HSE06 predicts that Ag2CsBr3 (Immm, No. 71) has an E_form of -1.03 eV/atom. HSEsol predicts that Li8Cr (I4/mmm, No. 139) has a cell volume per atom of 19.5 A^3/atom. SOGGA11 gives SbCrO3 (R3c, No. 161) a magnetization M of 0.00 μB per atom. HSE06 predicts that CuAgV3 (I4mm, No. 107) has a N(E) within ~0.2 eV of EF of 0.608 states/eV per atom. PET-OMAD-S (machine-learned potential) predicts that Al5CuTi2 (P4/mmm, No. 123) has a cell volume per atom of 15.3 A^3/atom. r2SCAN gives RuFe3Si4 (Im-3m, No. 229) a cell volume per atom of 10.8 A^3/atom. r2SCAN predicts that chromium diarsenide (C2/m, No. 12) (uniaxial strain ∥ [001]: +4.5%) has an a-axis length of 8.925 angstrom, a cell length b of 3.162 angstrom, a cell length c of 7.731 angstrom, a crystallographic density Dx of 7.197 g/cc, a mean nearest-neighbor separation of 2.456 angstrom and a shortest Cr–X distance (X in the first shell) of 2.451 angstrom. optPBE-vdW gives ordered GaTe0.5Se0.5 (P-6m2, No. 187) (remark: without LO-TO splitting) a top zone-centre optical mode of 278 cm⁻¹.